DFT results

post-reaction complex for the gas-phase ligand metathesis RuCl₂(CO)₃ + BH₃ → RuHCl(CO)₃ + BH₂Cl, multiplicity = 1 by PW6B95-D3(BJ)//ωB97X-D3(BJ) (remark: not checked against measurements) → enthalpy at 298 K relative to the separated reactants -171.6 kJ/mol
the reactant complex of the gas-phase abstraction Ru(dmbd)(CO)3 + H → Ru(CH3C(CH2)C(CH2)CH2)(CO)3 + H2, doublet; dmbd: 2,3-dimethylbutadiene by PBE0-D3(BJ)//ωB97X-D3(BJ) (remark: not checked against measurements) → enthalpy at 298 K relative to the separated reactants -70.4 kJ/mol